Computed values

Within rev-vdW-DF2, AlCl2I adsorbed on Al-terminated γ-TiAl(110) (remark: this method missed its lab check; some starts fell apart, so it may be short-lived) is found to have an adsorption energy E_ads (negative = bound) of -2.12 eV and a formation energy w.r.t. Al(s) + HCl(g) + HI(g) + H2(g) of -5.01 eV.
Within HSE, substitutional Rh in C (#227) (most stable geometry for each charge state) is found to have a formation energy change ΔE_form of the defect in charge state 0 for a -1.5% hydrostatic change in cell volume of 534 meV, a formation energy change ΔE_form of the defect in charge state 0 for a +1.5% hydrostatic change in cell volume of -520 meV, a formation energy shift for q = 0 under -2% in-plane biaxial strain on (001), energetically preferred orientation of 1208 meV, a formation energy shift for q = 0 under +2% in-plane biaxial strain on (001), energetically preferred orientation of -1300 meV, a strain-induced shift in formation energy for the lowest-energy defect orientation, uniaxial stress along [110], -1% strain, q = 0 of 263 meV and a strain-induced shift in formation energy for the lowest-energy defect orientation, uniaxial stress along [110], +1% strain, q = 0 of -380 meV.
Within harmonic transition-state theory on r2SCAN+rVV10//rev-vdW-DF2, cyclo[CCHCH(O)CHCH]_ad + O_ad → cyclo[CCCH(O)CHCH]_ad + OH_ad on the (10-11) surface of Ru (remark: the same calculation in rev-vdW-DF2 missed its lab check on barriers; the barrier may be too low, as DFT didn't follow the whole path) is found to have a log10 of the site-normalized forward rate constant in s⁻¹ at unit coverages, 200 °C of -4.7, a log10 of the site-normalized forward rate constant in s⁻¹ at unit coverages, 300 °C of -1.6, a log10 of the site-normalized forward rate constant in s⁻¹ at unit coverages, 400 °C of 0.6 and a base-10 logarithm of the per-site reverse rate constant in s⁻¹ at 300 °C and unit coverages of 5.1.
Within rev-vdW-DF2//r2SCAN+rVV10, the reaction SiH4(g) + Cl* → H* + SiH3Cl(g) (exchange with a surface group; the two bonds swap partners) at a surface Si atom on Cl-covered Si(001)-2×1 (2.36 nm² cell) (remark: not checked against measurements) is found to have an adsorption energy of the reactant before it reacts (negative values mean binding) of -0.13 eV, an energy of reaction between isolated reactants and isolated products of 0.01 eV and a reaction energy ΔE, separated reactants → adsorbed products (before desorption) of 0.11 eV.
the gas-phase reaction ZnH(iPr) → Zn + C3H8 was studied in CCSD(T)//PBE0-D3(BJ) (remark: not checked against measurements), where its enthalpy change of the reaction at 298 K equals -43.2 kJ mol⁻¹.
Within PBEsol on r2SCAN geometries, an extra indium atom in H-free silicon oxycarbide glass containing 9% C (averaged over the lowest-energy site in each cell) (remark: not checked against measurements; the glass is a bond-switching model; a charge between them is left out, as it didn't stay on the guest; inside a band) is found to have a (+/3+) CTL above the VBM of -0.34 eV.
Within HSE, P42/nmc tetragonal Hf0.5Zr0.5O2, Yb on 12.5% of cation sites, compensating O vacancies on 3.12% of O sites (zero pressure, one Hf14Zr14Yb4O62 SQS) (remark: the same calculation in r2SCAN+rVV10 missed its lab check; the tetragonal cell is distorted, and is tetragonal only on average) is found to have a mean static relative permittivity at constant strain of 31.8, an ε_min^S (static, smallest principal value) of 23.9, a second-largest principal static permittivity at constant strain of 35.1 and a greatest principal value of the static relative permittivity tensor at zero strain change of 36.4.
the Si-terminated IrSi(011) surface with adsorbed C atoms (lattice axes b < a < c) (surface cell area 1.57 nm²) was studied in rev-vdW-DF2 (remark: the surface itself rearranges), where its surface work function at 5.1 adsorbates/nm² equals 4.88 eV and its Bader net charge per adsorbed species (mean) at 5.1/nm² equals -1.68 e.
polar o-Hf0.5Zr0.5O2 co-doped on the cation sublattice with Ga (12.5%) and Ta (12.5%) (zero pressure, one Hf12Zr12Ga4Ta4O64 SQS) was studied in GGA-PBEsol, where its mean static relative permittivity at constant strain equals 26.9, its static dielectric constant for E ∥ a (long axis), clamped cell equals 21.2, its b-axis static k value at fixed strain equals 30.0 and its κ along the polar axis c (static, fixed strain) equals 29.4.
the second intermediate in the aqueous cleavage of the Al-O bond of Al(OH)2(H2O)-OAl(OH)2(H2O) (a cluster model of Al2O3) by H2O2 (keeping its O-O bond) (3 further explicit waters, etchant at 1 mol/L, a path on which the metal first binds the new group; at this point: with the bond whole and a new group other than water on the metal) was studied in ωB97M-V/SMD//B3LYP-D4, where its Wiberg bond order between the central Al and the leaving O equals 0.39, its intrinsic atomic orbital (IAO) charge on the Al center equals 1.50 e and its IAO charge on the leaving O equals -0.89 e.
A free-standing 0.63 nm thick (110) film of RhAl (Pm-3m) (3 atomic layers) was studied in PBEsol on rescaled r2SCAN geometries, where its density of states at the Fermi level equals 0.490 states/(eV atom).
V–O bond cleavage in VO(OH)2-OVO(OH)2 (a cluster model of V2O5) by HF together with H3O⁺ in aqueous solution (3 additional explicit water molecules, 1 M preassociated etchant, incoming ligand binds to the metal first) was studied in ωB97M-V/SMD//B3LYP-D4 (remark: this method missed its lab check; includes the metal's uptake of water; the metal may hold too few waters; forms with a further bridge, which can be much lower, were left out), where its free energy of the pre-reaction complex with respect to the isolated reactants at 25 °C equals 28.3 kJ mol⁻¹, its G_rel of the V–F bond-forming, H-transfer transition state TS1 (25 °C, zero at separated reactants) equals 43.7 kJ mol⁻¹, its free energy of intermediate 1 (bond not yet cleaved, new ligand other than water bound to the metal) at 25 °C with respect to the separated reactants equals 11.0 kJ mol⁻¹, its ΔG of TS2 vs. separated reactants (H transfer, 25 °C) equals 32.4 kJ mol⁻¹, its Gibbs free energy of the second intermediate (bond intact, new non-water ligand on the metal) relative to the separated reactants at 25 °C equals 31.1 kJ mol⁻¹ and its Gibbs free energy of TS3 (V-O bond cleavage) relative to the separated reactants at 25 °C equals 44.8 kJ mol⁻¹.
Within rev-vdW-DF2, the surface step Rh(CH2CHCH2)(CO)2* + O* → Rh(CO)2* + CH2CH(CH2)O* on the (211) face of rhodium (remark: this method puts whole depositions too far uphill) is found to have a ΔE_r (each adsorbed species calculated separately) of 0.99 eV.
the Σ35 (513)[11-2] symmetric tilt grain boundary in bcc Mo was studied in GGA-PBEsol (remark: not checked against measurements), where its ideal work of separation equals 4.70 J/m².
Within RPBE at r2SCAN's lattice, a pair made of a F substitutional on O and an As substitutional on Si in alpha-quartz SiO2 (#154) (defect charge 0, C1 point symmetry) is found to have a F-Si bond distance at the defect site of 1.589 Å.
Within r2SCAN-D4//ωB97X-D3(BJ), electron-impact ion-pair formation from gas-phase NH2OH yielding NH2⁺ and OH⁻ (parent molecule: hydroxylamine) (remark: not checked against measurements) is found to have a thermodynamic energy threshold E_thr at 0 K of 11.90 eV.
Within r²SCAN, an O vacancy with added H and F near the interface of amorphous SiO2 on amorphous InGaZnO4 (model 2) (1.7 Å into the amorphous SiO2 from interface 1) (remark: one site in one model; the defect moves or rebonds away from this site; this method missed its lab check) is found to have an oxygen-hydrogen bond length, charge state +2 of 0.978 Å, an O-H stretch harmonic vibrational frequency in the +2 charge state of 3580 cm-1, an anharmonic ν(O-H), q = +2 of 3389 cm-1, a harmonic O-D bond-stretching wavenumber, charge state q = +2 of 2606 cm-1 and an anharmonic O–D stretching-mode wavenumber (q = +2) of 2505 cm-1.
Within r2SCAN-D4/SMD//B3LYP-D4 with 12 explicit outer waters, the binding of NH3 to [Bi(NH3)2(H2O)6]³⁺ in water to give [Bi(NH3)3(H2O)3]³⁺ and 3 H2O (remark: the same calculation in ωB97M-V/SMD missed its lab check; the method's mean absolute error on like measurements is 1.9 log units) is found to have a log10 of the association constant at 25 °C of -0.3.
P trapped at a vacancy of Sc in Al3Sc (Pm-3m) (P next to 8 Al and 1 Sc) was studied in PBEsol on rescaled r2SCAN geometries (remark: not checked against measurements), where its E_b of interstitial P to the vacancy (no ZPE, E_b > 0 for attraction) equals 1.63 eV and its vacancy trap binding energy for the phosphorus interstitial (attraction positive, r2SCAN ZPVE included) equals 1.64 eV.
the aqueous cleavage of the Si-N bond of SiCl(OH)2-NHSiH3 (a cluster model of nitride with leftover Cl) by HF (3 additional explicit water molecules, 1 M etchant, associative mechanism) was studied in DLPNO-CCSD(T)/CBS//B3LYP-D4 plus ωB97M-V/SMD solvation (remark: this method missed its lab check), where its free energy of the pre-reaction complex with respect to the isolated reactants at 25 °C equals 22.3 kJ mol⁻¹, its Gibbs activation energy ΔG‡ of TS1 measured from the separate reactants (2 H transfers with formation of the Si-F bond, 25 °C) equals 53.0 kJ mol⁻¹, its Gibbs free energy at 25 °C of adduct intermediate Int1 referenced to the infinitely separated reactants equals 18.6 kJ mol⁻¹, its Gibbs energy ΔG of the 2nd intermediate (addition complex) relative to the infinitely separated reactants at 25 °C equals -16.9 kJ mol⁻¹, its Gibbs free energy of TS3 (Si-N bond cleavage) relative to the separated reactants at 25 °C equals -1.3 kJ mol⁻¹ and its relative Gibbs energy of the post-reaction complex (25 °C, separated reactants as zero) equals -50.7 kJ mol⁻¹.
A Co interstitial defect in cubic BAs (#216) (growth conditions chosen to minimise the dopant's formation energy, Co chemical potential -1.16 eV referenced to the element) was studied in r2SCAN with HSE06 band edges (remark: a lower state may be missing; not checked against measurements), where its formation energy E_f of the defect with charge +1 for a Fermi level at the top of the valence band equals 3.45 eV, its formation energy E_f of the defect with charge 0 for a Fermi level at the top of the valence band equals 4.42 eV, its formation energy E_f of the defect with charge -1 for a Fermi level at the top of the valence band equals 6.00 eV and its defect formation energy E^f for a mid-gap Fermi level equals 4.36 eV.
MoO2Cl2 adsorbed on a full inhibitor layer of trimethoxy(propyl)silane (bound by Si(nPr)(OMe)3 + H* → SiC5H13O2* + CH4O; 1.6 per nm²) on a-Ta2O5 with a surface OH coverage of 4.7 per nm² (cell footprint 1.27 nm², gas pressure set to 10 Pa) was studied in transition-state theory on r2SCAN+rVV10 (remark: not checked against measurements; one patch of a glass that a learned potential made; the slab has a lower form; with estimated vibrations), where its log10 of the equilibrium fractional coverage by the intact molecule at 400 °C, ignoring reactions equals -6.6.
Within ωB97M-V//ωB97X-D3(BJ), gaseous NiCl(C2H4) (name: chloro(ethylene)nickel) (remark: not checked against measurements) is found to have an AEA of 1.30 eV.
the gas-phase reaction Y(SH)3 → Y(SH)2 + SH was studied in a collision-limit estimate on r2SCAN-D4//PBE0-D3(BJ) (remark: not checked against measurements), where its upper-bound log10 k(p→∞) at 200 °C, with k in s⁻¹ equals -26.1, its upper-bound log10 k(p→∞) at 300 °C, with k in s⁻¹ equals -18.5 and its upper-bound log10 k(p→∞) at 400 °C, with k in s⁻¹ equals -13.1.